## monoclinic indium gallium arsenide (InGa2As3) (space group Cm, no. 8)
PBEsol results
formation enthalpy: -0.26 eV atom⁻¹

## rhombohedral BiSbSe2Te (space group R3m, no. 160), two-dimensional crystal, number of layers: 1
optB88-vdW results
cleaving energy: 0.41 J/m2

## orthorhombic molybdenum tungsten oxide (MoW2O9) (space group Cmmm, no. 65)
r2SCAN results
shear modulus (VRH average): 119.1 GPa
VRH Young's modulus: 295.0 GPa
largest normal-mode wavenumber at the simulation cell's Brillouin-zone center: 978.9 cm-1
Poisson's ratio (Voigt–Reuss–Hill average): 0.238
aggregate compressional wave velocity VP: 7.843 km s⁻¹
isotropic aggregate VS: 4.596 km s⁻¹

## triclinic ordered Hf0.5Ti0.5VO4 (space group P1, no. 1)
SCAN results
max. atomic spin moment ms: 1.048 μB

## cubic nickel palladium silicide (NiPdSi) (space group F-43m, no. 216), (110) slab, 9.8 Å thick film
PBE results
surface energy: 1.25 J/m2

## cubic lanthanum boride (LaB6) (space group Pm-3m, no. 221), (110) slab, 5.8 Å thick film
PBE results
remark: doubtful: it includes the strain energy of another functional's geometry
surface energy: 2.83 J/m2

## intermetallic InPb, (010)-oriented film, approximately 10 Å thick, {110} in cubic notation
LDA results
electron work function: 4.10 eV

## TaSnS2Se2 (space group Pm), sheet, 1 layer
r²SCAN+SOC results
DOS within ~0.2 eV of EF: 0.410 states/eV per atom

## monoclinic Si4GeC (space group Pm, no. 6), Sb_Si (site 7 of 8), substituted fraction x = 1/24
MACE-MPA-0 (machine-learned potential) results
substitutional energy: -0.50 eV

## trigonal ZrSeTe (space group P3m1, no. 156), two-dimensional crystal, 2 monolayers
PBE+D3(BJ) results
remark: doubtful
electron work function: 5.00 eV

## cubic calcium fluoride (CaF2) (space group Fm-3m, no. 225), (111) slab, 9.6 Å thick film
HSE06@PBE results
calculated energy band gap: 8.64 eV
observed: bulk CaF2 (Fm-3m): band gap = 11.8 eV

## monoclinic intermetallic LiSc (space group C2/m, no. 12)
optB86b-vdW results
remark: doubtful: it includes the strain energy of another functional's geometry
mixing enthalpy (reference states: Sc and Li, both in space group P63/mmc): 219.6 meV/atom